DFT results

We ran r²SCAN on zirconium-site niobium in ferroelectric orthorhombic zirconium dioxide (remark: the spin is unsure) and found that its local magnetic moment on the Nb atom in charge state -4, within its PAW sphere is 0.75 μB.